Compound, Symmetry, System, experiment, Method, Remark, Theoretical maximum bandgap in the neighbourhood of the Fermi energy [eV], Theoretical energy gap between occupied and unoccupied states [eV]
LiNbO3-type MgTiO3, R3c, -, MgTiO3 (R-3): band gap = 3.7 eV (298 K), DD-r2SCANH, -, 5.600, 5.600
SrBiFeTiO6, R3, "substitutional Se on the O site (SeO) (next to 1 Fe and 1 Ti), 1 in 24", -, r2SCAN+rVV10, not the ground state, 1.436, 1.436